First-principles data

- ε-GaSe(0001) covered by Bi2Ir2O7(111): r²SCAN+rVV10 shortest film–substrate distance 2.51 Å, interfacial dipole 0.03 eV
- Pd7Se4(010) covered by TbTe(100): r²SCAN+rVV10 shortest film–substrate distance 2.63 Å
- LuNiSb(110) covered by Cu6Sn5(001): r²SCAN+rVV10 shortest film–substrate distance 2.47 Å, interfacial dipole 0.65 eV
- 6H SiC(0001)B covered by Pd2Si(0001): r²SCAN+rVV10 shortest film–substrate distance 1.89 Å, interfacial dipole -1.29 eV
- SiO2(100) [P41212] covered by AlInAs2(112) [zincblende (110)]: r²SCAN+rVV10 shortest film–substrate distance 1.73 Å
- P4/nmm HfSiS(001) on F-43m GaAs(100): r²SCAN+rVV10 shortest film–substrate distance 2.65 Å, interfacial dipole -0.13 eV
- LiTaO3(11-20) covered by Ti3Al(10-10): r²SCAN+rVV10 shortest film–substrate distance 1.88 Å, interfacial dipole -0.87 eV
- Sb2TeSe2(0001) covered by Ti(0001): r²SCAN+rVV10 shortest film–substrate distance 2.60 Å
- HfS3(001) covered by TiGa3(112): r²SCAN+rVV10 shortest film–substrate distance 2.38 Å, interfacial dipole -0.79 eV
- AlGaN2(100) [wurtzite (11-20)] covered by TaO2(100): r²SCAN+rVV10 shortest film–substrate distance 1.75 Å, interfacial dipole 1.52 eV
- Cu2ZnGeS4(001) covered by Ta(100): r²SCAN+rVV10 shortest film–substrate distance 2.41 Å, interfacial dipole -0.97 eV
- LiTa3O8(110) covered by WC(10-10): r²SCAN+rVV10 shortest film–substrate distance 1.39 Å, interfacial dipole 0.20 eV